Calculated properties

Q: What does r2SCAN+rVV10 on r2SCAN geometries give for one impact of a neutral 6.8 eV Xe atom on bare Pt(111) slab (snapshot at maximum force on the projectile, 30° off normal, 0 K slab, initial line of flight 1.73 and 1.21 Å from two outermost-layer Pt atoms) (remark: not checked against measurements; one trajectory, not a mean)?
A: The potential energy change ΔE_pot from the resting slab and far-off projectile is 3.54 eV.

Task: estimate the DD-RSH-CAM result for interstitial fluorine (Fᵢ) in zinc-blende ZnSe (remark: a lower state may be missing; this method missed its lab check).
Answer: charge-state transition level (+1/−1) referenced to the VBM 0.61 eV and charge-state transition level (+1/−1) under the CBM 2.47 eV